DFT results

CaAgAuSi<sub>2</sub> in I-4m2, No. 119
functional: DFT-r2SCAN
resistivity times mean free path along worst axis: 16.8 ×10⁻¹⁶ Ω m²

Ag4Zn3Ga4 in Pmmm
functional: DFT-r2SCAN
resistivity times mean free path along worst axis: 16.2 ×10⁻¹⁶ Ω m²

Ba8AuZn2 in C2/m
functional: DFT-r2SCAN
resistivity times mean free path along worst axis: 53.7 ×10⁻¹⁶ Ω m²
spin polarisation of current: -7 %

Zr<sub>2</sub>NbC<sub>2</sub> in C2/m, No. 12
functional: DFT-r2SCAN
resistivity times mean free path along worst axis: 20.2 ×10⁻¹⁶ Ω m²

CrCo<sub>2</sub>Ni in R-3m, No. 166
functional: DFT-r2SCAN
resistivity times mean free path along worst axis: 13.1 ×10⁻¹⁶ Ω m²
spin polarisation of current: -15 %

CaY3Ir in P21/m
functional: DFT-r2SCAN
resistivity times mean free path along worst axis: 50.8 ×10⁻¹⁶ Ω m²
spin polarisation of current: 14 %

Sr<sub>2</sub>IrAl in R3m, No. 160
functional: r²SCAN+rVV10
resistivity times mean free path along worst axis: 26.8 ×10⁻¹⁶ Ω m²

La<sub>2</sub>Te in Cmcm, No. 63
functional: r²SCAN+rVV10
resistivity times mean free path along worst axis: 46.8 ×10⁻¹⁶ Ω m²